Computed values

A surface Al atom (bonded to 4 O, and to O of the adsorbate; 1.6 Å below the adsorbate-free surface's top heavy atom) beside intact adsorbed EtOH on hydroxyl-terminated alpha-Al2O3(0001) with 5.1 terminal and 5.1 bridging OH groups per square nanometer (coverage = 0.73/nm2) was studied in PBEsol ΔSCF on r²SCAN+rVV10 geometries (remark: its calibration, in a metal, may not carry over; a bond of the surface opens), where its core-level Al 2p3/2 binding energy (from the vacuum level of the adsorbate-free surface, calibrated to one measured line) equals 80.22 eV.
Within PBEsol ΔSCF on r²SCAN+rVV10 geometries, a surface Al atom (bonded to 2 Al, and to O and C of the adsorbate; 1.1 Å above the adsorbate-free surface's top heavy atom) beside the adsorbed product of the step OMe* → O* + CH3* (earlier: OMe is adsorbed alone) on bare Al(111) (coverage 0.91 per nm²) (remark: its lab check passed, but had no case like this; the product may have lower forms) is found to have a core-level Al 2p3/2 binding energy (from the Fermi level, calibrated to one measured line) of 73.03 eV and a core-level Al 2p3/2 binding-energy shift (relative to the substrate's own line) of 0.38 eV.